DFT results

Calculations on the Al_Hf-Hᵢ complex in o-HfO₂ (#29) (charge +1, spin 1/2, about C1 symmetry, nucleus: Hf with 7 O at 2.08 to 2.28 Å, 3.46 Å from the atom with the most spin) with PBEsol on HSE06 geometries (remark: a lower, rearranged state exists; the electron may be partly the host's own) yield a spin density integrated over the atom's Voronoi cell of -0.002 electrons.